DFT results

Task: estimate the GGA-PBEsol result for NaLi5TePo2 (Imm2, orthorhombic).
Answer: hole mass (harmonic mean over directions) 0.400 m_e, shear modulus (Hill average) 13.96 GPa, Young's modulus (Hill average) 34.94 GPa, highest zone-centre vibration of the computed cell 329.8 cm⁻¹, energy of mixing from Na6TePo2 and Li6TePo2 in the Immm structure 19.82 meV/atom and Poisson's ratio (Hill average) 0.252

Q: What does HSE12 give for Cu2Sb-type MnAlGe (P4/nmm, tetragonal) (-1% isotropic strain within the (110) plane) (remark: doubtful)?
A: The energy relative to the unstrained cell is 2.073 meV/atom and the mean in-plane stress, positive in tension is -1.967 GPa.

Q: What does LDA give for BaSrCd2Zn2 (P-3m1, trigonal) (remark: doubtful)?
A: The density of states within about 0.2 eV of the Fermi level is 0.827 states/eV per atom.

Q: What does HSE06+D3(BJ) give for Sn3SeS5 (P3m1, trigonal) (remark: without LO-TO splitting)?
A: The highest zone-center phonon frequency is 371 cm-1.

Q: What does HSE06 give for NaAcSbH (P-6m2, hexagonal) (uniaxial [0001] strain of -1%)?
A: The calculated smallest direct gap is 1.091 eV, the energy relative to the unstrained cell is 0.648 meV/atom and the uniaxial stress, positive in tension is -0.878 GPa.

Q: What does PBEsol+D3(BJ) give for CsRbLi4BiSb (Pmm2, orthorhombic) (at 4 gigapascals)?
A: The calculated smallest direct gap is 0.965 eV.

Q: What does GGA-PBEsol give for Ba2ZnO2ClBr (I4mm, tetragonal)?
A: The calculated smallest direct gap is 2.924 eV.

Task: estimate the GGA-PBEsol result for Ti2GeSi3 (P4/mmm, tetragonal) (lattice parameters set to W2GeSi3 values).
Answer: density of states within about 0.4 eV of the Fermi level 0.852 states/eV per atom